First-principles data

Formula & Space group & Theory & Sc 3d partial density of states at the Fermi level per eV per Sc atom & Pt 5d partial density of states at the Fermi level per eV per Pt atom & Si 3p partial density of states at the Fermi level per eV per Si atom \\
\hline
monoclinic scandium platinum silicide Sc2Pt2Si & No. 15 & DFT-r2SCAN & 0.62 & 0.12 & 0.27 \\